| Crystal | Symmetry | Case | Method | Result |
|---|---|---|---|---|
| 1T-iron(II) iodide | - | sheet, 1 layer thick | rVV10 | mean NN distance 2.851 Å; thickness excluding van der Waals radii 3.281 Å; a-axis lattice constant 4.039 Å |
| Al1 Co1 Cu1 (11-20) surface | P3m1 | 5.3 Å slab | DFT (PBE) | mean NN distance 2.405 Å; slab thickness d between the centres of the outermost atoms 4.262 Å; shortest interatomic distance 2.348 Å |
| ordered AlP0.5As0.25Sb0.25 (11-20) surface | R3m | 10.1 Å slab | r2SCAN meta-GGA | mean NN distance 2.395 Å; slab thickness d between the centres of the outermost atoms 9.261 Å; shortest interatomic distance 2.309 Å |
| ordered Sn0.5Ge0.5Se0.5Te0.5 | Pm | sheet, 1 layer thick | rev-vdW-DF2 | mean NN distance 2.729 Å; thickness excluding van der Waals radii 8.738 Å; a-axis lattice constant 4.197 Å; b-axis lattice constant 4.594 Å |
| Cu1 Pt2 Zn1 (1 1 0) surface | Fm-3m | 6.4 Å slab | DFT (PBEsol) | mean NN distance 2.566 Å; slab thickness d between the centres of the outermost atoms 4.408 Å; shortest interatomic distance 2.527 Å |
| ordered W0.5Mo0.5Se2 | Pmmn | sheet, 3-layer-thick film | PBE+D3(BJ) | mean NN distance 2.530 Å; thickness excluding van der Waals radii 16.14 Å; mean spacing of neighbouring layers 6.393 Å |
| ordered InP0.2As0.8 (11-20) surface | R3m | 6.4 Å slab | r2SCAN meta-GGA | mean NN distance 2.604 Å; slab thickness d between the centres of the outermost atoms 4.831 Å; shortest interatomic distance 2.516 Å |
| Ir1 Pt1 Si2 | - | (100) film, thickness ≈ 7 Å, indices referred to the ordered cell, Co substituted for the outermost Ir | DFT-LDA | mean NN distance 2.260 Å; thickness excluding van der Waals radii 5.002 Å; minimum distance d_min from a substitution site to any atom in the rest of the slab 2.164 Å |
| MnP-type NiSi | Pnma | (110) surface, 4.2 Å film | DFT (PBEsol) | mean NN distance 2.259 Å; slab thickness d between the centres of the outermost atoms 2.743 Å; shortest interatomic distance 2.228 Å |
| bcc potassium (1 1 1) surface | - | 7.6 Å slab | DFT (PBE) | mean NN distance 4.472 Å; slab thickness d between the centres of the outermost atoms 5.963 Å; shortest interatomic distance 4.458 Å |
| As4 Hf1 Mo1 (0 1 0) surface | Cm | 10.1 Å slab | DFT (PBEsol) | mean NN distance 2.555 Å; slab thickness d between the centres of the outermost atoms 8.637 Å; shortest interatomic distance 2.451 Å |
| wurtzite zinc selenide (10-10) surface | P63mc | 3.4 Å slab | DFT (PBEsol) | mean NN distance 2.367 Å; slab thickness d between the centres of the outermost atoms 1.684 Å; shortest interatomic distance 2.367 Å |